InGaZnO₄ (amorphous, low density, 5.53 g/cm³), Zn atom (bonded to 4 O; 3.24 Å from the defect) at an O vacancy holding one H (charge -1; as H on metal; the missing O was bonded to 1 Ga and 2 Zn; nearest metals Zn at 1.8 Å, Zn at 2.5 Å, Ga at 2.7 Å, Zn at 3.4 Å and Ga at 3.8 Å) | DFT (r2SCAN) (remark: such values missed their lab check; a learned potential made the glass; metals trap two of the electrons, and in HSE06 such forms are almost never as stable as charge +1) | C_Q(⁶⁷Zn) 32.7 MHz | ηQ 0.43
amorphous InZnO_x (In/Zn = 1/3), Zn atom (bonded to 4 O; 3.26 Å from the defect) at an O vacancy (charge 0; the missing O was bonded to 4 Zn; nearest metals Zn at 1.5 Å, Zn at 1.9 Å, Zn at 2.2 Å, Zn at 2.3 Å and Zn at 3.3 Å) | DFT (r2SCAN) (remark: such values missed their lab check; a learned potential made the glass; includes a lasting rearrangement of the glass) | C_Q(⁶⁷Zn) 13.1 MHz | ηQ 0.34
amorphous InGaZnO_x (In/Ga/Zn molar ratio 1/1/4), Zn atom (bonded to 4 O; 3.86 Å from the defect) at interstitial H (charge -1; as a hydroxyl; nearest metals In at 2.5 Å, Zn at 2.7 Å, Zn at 2.7 Å, Zn at 2.7 Å and Zn at 2.7 Å) | LAK on r2SCAN geometries (remark: such values missed their lab check; a learned potential made the glass; metals trap two of the electrons, and in HSE06 such forms are almost never as stable as charge +1; includes a lasting rearrangement of the glass) | C_Q(⁶⁷Zn) 20.4 MHz
amorphous InZnO_x (In/Zn = 1/1), Zn atom (bonded to 4 O at 1.92 to 2.14 Å), undefected host, quenched structure no. 1 | DFT (r2SCAN) (remark: such values missed their lab check; a learned potential made the glass) | C_Q(⁶⁷Zn) 32.9 MHz | ηQ 0.11
amorphous InZnO_x (In/Zn = 2/1), Zn atom (bonded to 4 O; 3.66 Å from the defect) at an O vacancy (charge +2; the missing O was bonded to 3 In; nearest metals In at 2.1 Å, In at 2.6 Å, In at 3.4 Å, In at 3.5 Å and In at 3.5 Å) | HSE06 on r2SCAN geometries (remark: such values missed their lab check; a learned potential made the glass) | C_Q(⁶⁷Zn) -21.5 MHz
amorphous InZnO_x (In/Zn = 1/2), Zn atom (bonded to 4 O; 3.13 Å from the defect) at interstitial H (charge -1; as a hydroxyl; nearest metals Zn at 2.3 Å, Zn at 2.6 Å, Zn at 2.6 Å, Zn at 2.6 Å and Zn at 2.7 Å) | DFT (r2SCAN) (remark: such values missed their lab check; a learned potential made the glass; it may ionize in a larger cell; metals trap two of the electrons, and in HSE06 such forms are almost never as stable as charge +1) | C_Q(⁶⁷Zn) 27.2 MHz | ηQ 0.47
amorphous InGaZnO_x (In/Ga/Zn molar ratio 1/3/6), Zn atom (bonded to 5 O; 2.38 Å from the defect) at an O vacancy holding two H (charge +2; as one H on metal and a hydroxyl; the missing O was bonded to 1 In, 1 Ga and 2 Zn; nearest metals Ga at 1.9 Å, Zn at 2.0 Å, Zn at 2.2 Å, In at 3.1 Å and Ga at 3.5 Å) | DFT (r2SCAN) (remark: such values missed their lab check; a learned potential made the glass) | C_Q(⁶⁷Zn) -18.2 MHz | ηQ 0.48
amorphous InGaZnO_x (In/Ga/Zn molar ratio 5/1/6), Zn atom (bonded to 4 O; 3.82 Å from the defect) at an O vacancy (charge 0; the missing O was bonded to 2 In and 2 Zn; nearest metals Zn at 2.1 Å, In at 2.3 Å, Zn at 2.3 Å, In at 2.5 Å and Zn at 2.9 Å) | HSE06 on r2SCAN geometries (remark: such values missed their lab check; a learned potential made the glass; it may ionize in a larger cell) | C_Q(⁶⁷Zn) 20.5 MHz